First-principles data

[r²SCAN + spin-orbit coupling] Nb₃S₅ (niobium sulfide) (space group P1, no. 1), conduction electrons (remark: The undoped crystal's own electrons and holes change the coefficient by 10 μV/K or more up to 10²¹ per cm³ at 300 K, up to 10²¹ at 600 K and up to 10²¹ at 900 K, and the second set's often at heavier doping and lower temperature too. Those values, of which some even have their sign reversed, hang on the overlap, and on giving electrons and holes the same relaxation time. r2SCAN can close a real gap. HSE06 gives these bands no gap): Seebeck coefficient at 900 K (doping 1e+18 per cm³) = 77 μV/K, Seebeck coefficient at 900 K (doping 1e+19 per cm³) = 77 μV/K, Seebeck coefficient at 900 K (doping 1e+20 per cm³) = 74 μV/K, Seebeck coefficient at 900 K (doping 1e+21 per cm³) = 31 μV/K
[HSE06 + spin-orbit coupling] La3ReO8 (space group Cmcm), holes: Seebeck coefficient at 900 K (doping 1e+18 per cm³) = 824 μV/K, Seebeck coefficient at 900 K (doping 1e+19 per cm³) = 626 μV/K, Seebeck coefficient at 900 K (doping 1e+20 per cm³) = 428 μV/K, Seebeck coefficient at 900 K (doping 1e+21 per cm³) = 228 μV/K
[HSE06 + spin-orbit coupling] Na₃AuO₂ (sodium gold oxide) (space group P4₂/mnm, no. 136), conduction electrons: Seebeck coefficient at 900 K (doping 1e+18 per cm³) = -712 μV/K, Seebeck coefficient at 900 K (doping 1e+19 per cm³) = -514 μV/K, Seebeck coefficient at 900 K (doping 1e+20 per cm³) = -320 μV/K, Seebeck coefficient at 900 K (doping 1e+21 per cm³) = -146 μV/K
[HSE] PrPt3B (space group P4mm), electrons: Seebeck coefficient at 900 K (doping 1e+18 per cm³) = 1 μV/K, Seebeck coefficient at 900 K (doping 1e+19 per cm³) = 1 μV/K, Seebeck coefficient at 900 K (doping 1e+20 per cm³) = 0 μV/K, Seebeck coefficient at 900 K (doping 1e+21 per cm³) = -4 μV/K
[r²SCAN + spin-orbit coupling] In₂AlN₃ (indium aluminum nitride) (space group Cmc2₁, no. 36), conduction electrons: Seebeck coefficient at 900 K (doping 1e+18 per cm³) = -407 μV/K, Seebeck coefficient at 900 K (doping 1e+19 per cm³) = -218 μV/K, Seebeck coefficient at 900 K (doping 1e+20 per cm³) = -79 μV/K
[r²SCAN + spin-orbit coupling] yttrium indium oxide (space group P6₃cm, no. 185), holes: Seebeck coefficient at 900 K (doping 1e+18 per cm³) = 838 μV/K, Seebeck coefficient at 900 K (doping 1e+19 per cm³) = 640 μV/K, Seebeck coefficient at 900 K (doping 1e+20 per cm³) = 441 μV/K, Seebeck coefficient at 900 K (doping 1e+21 per cm³) = 243 μV/K
[HSE06 + spin-orbit coupling] zinc-blende beryllium sulfide (space group F4̄3m, no. 216), holes: Seebeck coefficient at 900 K (doping 1e+18 per cm³) = 730 μV/K, Seebeck coefficient at 900 K (doping 1e+19 per cm³) = 532 μV/K, Seebeck coefficient at 900 K (doping 1e+20 per cm³) = 336 μV/K, Seebeck coefficient at 900 K (doping 1e+21 per cm³) = 156 μV/K
[r²SCAN + spin-orbit coupling] RbTlO₂ (rubidium thallium oxide) (space group R3̄m, no. 166), conduction electrons: Seebeck coefficient at 900 K (doping 1e+18 per cm³) = -489 μV/K, Seebeck coefficient at 900 K (doping 1e+19 per cm³) = -295 μV/K, Seebeck coefficient at 900 K (doping 1e+20 per cm³) = -125 μV/K